{"formula": "fluorine-on-oxygen substitutional defect in InGaZnO4 (amorphous, 3 K/ps cooling)", "case": "at an O site originally bonded to Zn at 1.96 Å, Ga at 2.02 Å, In at 2.19 Å, In at 2.26 Å, Fermi level at the conduction band minimum, against ½F2 and ½O2", "xc": "DD-PBE0", "remark": "a learned potential made the glass; not checked against measurements; one site in one model", "E_form, charge state +1 [eV]": -0.37}
{"formula": "gaseous TiCl3(dmp)", "case": "name: trichloro(3-dimethylaminopropyl)titanium", "xc": "B2GP-PLYP-D3(BJ)//ωB97X-D3(BJ)", "remark": "not checked against measurements", "IP_vert [eV]": 9.22, "vertical electron affinity (VEA) [eV]": 1.30, "EA_adiab [eV]": 1.80, "vertical photodetachment energy of the anion [eV]": 2.15}
{"formula": "silicon (001) (clean, 2x1 reconstruction)", "case": "band of the bend of SiH bonded to three Si (2 modes per cell) at the reacting site after the step SnH4(g) → SnH3* + H* (at neighbouring atoms of two dimers in one row (bare Si and bare Ge)), 2.4 nm² cell", "xc": "r²SCAN+rVV10", "remark": "not checked against measurements; the product may have lower forms", "per-cell infrared absorption intensity for light polarized normal to the surface [km/mol]": 0.2}
{"formula": "single interstitial W atom in a-HfAl2O5", "case": "charge +2, mean over cells' lowest sites", "xc": "r²SCAN", "remark": "this method missed its lab check; a learned potential made the glass", "distance between W and the closest atom [Å]": 2.02}
{"formula": "m-hafnium(IV) oxide", "case": "Hf-site Ti complexed with Hf-site Zr (Ti(Hf)–Zr(Hf)), charge -1, spin 1/2, about C1 symmetry", "xc": "PBEsol on HSE06 geometries", "net spin magnetization summed over all Hf sites [electrons]": 0.06, "net spin magnetization summed over all O sites [electrons]": 0.11, "net spin magnetization summed over all Ti sites [electrons]": 0.82, "net spin magnetization summed over all Zr sites [electrons]": 0.01}
{"formula": "α-cristobalite SiO2(101) with 4.9 single silanols per nm²", "case": "band of the bend of OH bonded to Hf and Si (the lower in wavenumber of 2 such; one mode per cell) at the reacting site before the step Hf-O-H* + InMe3 → Hf-O-InMe2* + CH4 (earlier: HfCl4 binds at O-H and loses Cl as HCl, then H2O replaces the grafted group's Cl with OH, releasing HCl (three times)), 1.6 nm² cell", "xc": "GGA-PBEsol", "remark": "not checked against measurements; less sure, as it couples to atoms that were held", "per-cell infrared absorption intensity for light polarized normal to the surface [km/mol]": 24}
{"formula": "reaction Rh(C2H4)2(Cp)* → Rh(C2H4)(Cp)* + C2H4* on Rh(211) precovered with 1.7 (Cp) per nm²", "case": "1.78 nm² cell", "xc": "RPBE//rev-vdW-DF2", "remark": "the layer rearranges into a higher form than its reference, and a lower one may exist; an adsorbate's ring lies on the surface, and has nearly left its metal; an adsorbed state may be short-lived; the search may have missed a lower arrangement of the layer; the reactant is unbound in this method, so this means little", "forward activation barrier from the adsorbed reactant [eV]": 0.02}
{"formula": "4H-carborundum", "case": "C-site F complexed with Si-site vanadium, 4H polytype, charge +3, spin 1/2, on the quasi-cubic site of C and the quasi-cubic site of Si, about C1 symmetry, nucleus: V with 4 C at 1.89 to 2.18 Å and 3 Si at 2.56 to 2.62 Å, part of the defect and with the most spin", "xc": "DD-PBE0 on HSE06 geometries", "remark": "transition-metal guests' couplings missed their lab check; the orbital term is left out, and may be large", "isotropic hyperfine constant a_iso of vanadium-51 [MHz]": -98.7, "⁵¹V anisotropic hyperfine coupling constant b (A_∥ = A_iso + 2b) [MHz]": -85.9}
{"formula": "pristine (-111) facet of m-ZrO2", "case": "surface O atom (bonded to 2 Zr, and to Si of the adsorbate; level with the adsorbate-free surface's top heavy atom) beside intact adsorbed trisilylamine, coverage 0.75 per nm²", "xc": "HSE06 ΔSCF on r²SCAN+rVV10 geometries", "remark": "its lab check passed, but had no case like this; at best metastable, as a reacted form is lower", "O 1s binding energy (referenced to the vacuum level of the adsorbate-free surface, calibrated to one measured line) [eV]": 535.13, "O 1s binding energy shift relative to the substrate peak [eV]": -0.05}
{"formula": "ligand-exchange channel of the gas-phase YCl3 + SiH3N(CH3)2 reaction leading to Y(N(CH3)2)Cl2 + SiH3Cl", "xc": "collision-limit rate theory on r²SCAN-D4//ωB97X-D3(BJ)", "remark": "not checked against measurements; no saddle was found, and the real rate may be far lower; the pair may be trapped as a complex", "log10 of an upper bound on the high-pressure-limit rate coefficient in cm³ molecule⁻¹ s⁻¹ at 100 °C": -18.7, "log10 of an upper bound on the high-pressure-limit rate coefficient in cm³ molecule⁻¹ s⁻¹ at 200 °C": -16.9, "log10 of an upper bound on the high-pressure-limit rate coefficient in cm³ molecule⁻¹ s⁻¹ at 300 °C": -15.6, "log10 of an upper bound on the high-pressure-limit rate coefficient in cm³ molecule⁻¹ s⁻¹ at 400 °C": -14.8}
{"formula": "Si dangling bond (backed by two O and one Si) with added O near the interface of SiO2 on Si0.75Ge0.25(110) strained to Si", "case": "1.4 Å into the amorphous SiO2 from interface 1", "xc": "HSE", "remark": "one site in one model; shallow levels aren't counted; a lower structure may be missing; the passivant also bonds to other atoms", "stable charge state for E_F from E_V to E_C in Si0.75Ge0.25 [e]": -1}
{"formula": "non-crystalline In2O3", "case": "O atom (bonded to 3 In; 3.44 Å from the defect) at an O vacancy (charge +2; the missing O was bonded to 3 In; nearest metals In at 2.2 Å, In at 2.4 Å, In at 2.6 Å, In at 3.0 Å and In at 3.4 Å)", "xc": "r²SCAN", "remark": "such values missed their lab check; a learned potential made the glass", "¹⁷O quadrupolar coupling constant C_Q [MHz]": 3.96, "η_Q": 0.32}
{"formula": "amorphous In-Zn oxide (In:Zn = 1:2)", "case": "In atom (bonded to 6 O; 3.37 Å from the defect) at interstitial H (charge +1; as a hydroxyl; nearest metals Zn at 2.4 Å, Zn at 2.5 Å, Zn at 2.6 Å, Zn at 2.7 Å and In at 2.7 Å)", "xc": "r²SCAN", "remark": "such values missed their lab check, which had only other elements; a learned potential made the glass", "¹¹⁵In NMR quadrupolar coupling parameter C_Q [MHz]": 272, "η_Q": 0.42}
{"formula": "GaN(0001), with NH2 on three in four of the top Ga atoms and NH3 on the rest", "case": "C atom (in C2H3O2, which has no bond to the surface; bonded to 3 H and C) of reacted acetic acid (split into C2H3O2 (with no bond to the surface) and H (on N)), coverage 0.95 per nm²", "xc": "r²SCAN ΔSCF on r²SCAN+rVV10 geometries", "remark": "its lab check passed, but had no case like this; the slab has an unscreened polarization field; the slab's own field lowers the top's lines by roughly 0.2 eV against the substrate's; other products may be lower", "C 1s binding energy (referenced to the vacuum level of the adsorbate-free surface, calibrated to one measured line) [eV]": 288.87}
{"formula": "SiH2I2 + CF3 → SiHI2 + CHF3 (abstraction, gas phase)", "xc": "ωB97M-V//ωB97X-D3(BJ)", "Eckart tunnelling factor κ at 100 °C for the highest TS": 1.5, "Eckart tunnelling factor κ at 200 °C for the highest TS": 1.3, "Eckart tunnelling factor κ at 300 °C for the highest TS": 1.2, "Eckart tunnelling factor κ at 400 °C for the highest TS": 1.1}
{"formula": "orthorhombic Ru2Si", "sg": "Pnma", "case": "free-standing 0.8 nm thick (010) film, 4 atomic layers", "xc": "r²SCAN", "remark": "not checked against measurements", "formation energy per atom relative to the parent bulk crystal at 0 K [eV/atom]": 0.479, "excess energy per unit nominal surface area at 0 K [J/m^2]": 2.36}